Simulation summary

RbSrCl3 (space group P4/mbm, No. 127)
functional: PBEsol
remark: doubtful
hole mass (harmonic mean over directions): 1.628 m_e

Cd2ZnS2Se (space group Imm2, No. 44)
functional: PBEsol
hole mass (harmonic mean over directions): 0.262 m_e

NiCdF6 (space group R-3, No. 148), uniaxial strain ε = +1% along [0001]
functional: PBEsol
hole mass (harmonic mean over directions): 4.160 m_e
energy relative to the unstrained cell: 0.168 meV/atom
uniaxial stress, positive in tension: 0.488 GPa

Cd4ZnSTe4 (space group Cm, No. 8)
functional: GLLB-SC
hole mass (harmonic mean over directions): 0.220 m_e

Ca3MgFe2O9 (space group P-3m1, No. 164)
functional: r²SCAN
hole mass (harmonic mean over directions): 1.239 m_e
largest spin moment on one atom: 2.434 μB

SiS2 (space group I-42d), at 6 GPa
functional: TASK
hole mass (harmonic mean over directions): 0.984 m_e

C11H24Cl6Ga2Te2 (space group P-1, No. 2), under 1 GPa
functional: MVS
hole mass (harmonic mean over directions): 5.851 m_e

Ag3P11 (space group Cm, No. 8), (001) in-plane biaxial strain of -3%
functional: mTASK
hole mass (harmonic mean over directions): 0.333 m_e